Computed values

Calculations on the TiN electrode on a bilayer dielectric of 1.9-nm-thick HfO₂ and 0.7-nm-thick SiO₂ with 3 nitrogen atom(s) in the oxygen plane and 4 gallium atom(s) in the contact plane with PBEsol rigid separation yield an ideal work of adhesion of 5.33 J m⁻². With PBEsol rigid separation, we obtain for TiC/HfO₂/SiO₂ (t_HfO₂ = 1.9 nm, t_SiO₂ = 0.7 nm, 1 Ti at cap plane, 3 N at O plane, 4 Al at contact plane) an ideal work of adhesion of 6.02 J m⁻².